{"formula": "β-Si3N4(0001) terminated with 6.0 NH2 and 6.0 NH groups per nm²", "case": "reaction N-H* + Nb(OEt)5 → N-Nb(OEt)4* + EtOH (first ligand exchange), periodic cell with a 1.50 nm² cross section", "xc": "r²SCAN+rVV10", "remark": "charges from the smooth valence density", "q_Bader(reacting N) at the TS [e]": -1.76, "q_Bader(reacting H) at the TS [e]": 0.57, "q_Bader(reacting Nb) at the TS [e]": 2.80, "q_Bader(reacting O) at the TS [e]": -1.21}
{"formula": "clean GaN(11-20) surface", "case": "reaction PH3(g) → PH2* + H* (dissociative adsorption; PH2 goes to the Ga atom and H to the N atom) at two bonded surface atoms (bare Ga and bare N), periodic cell with a 1.14 nm² cross section", "xc": "r²SCAN+rVV10", "remark": "charges from the smooth valence density", "q_Bader(reacting N) at the TS [e]": -1.51, "q_Bader(reacting Ga) at the TS [e]": 1.49, "q_Bader(reacting P) at the TS [e]": 0.75, "q_Bader(reacting H) at the TS [e]": 0.20}